Computed values

* dissociation of adsorbed MoOF3 into adsorbed MoOF2 and F on O-precovered Mo(110) (10.7 O atoms per nm²), 1.12 nm² cell: optB88-vdW//rev-vdW-DF2 (remark: the same calculation in rev-vdW-DF2 missed its lab check on clean surfaces' barriers; the layer rearranges into a higher form than its reference, and a lower one may exist; an adsorbed state may be short-lived; the layer has a lower arrangement that the search missed) reverse reaction barrier with respect to separately adsorbed products 0.88 eV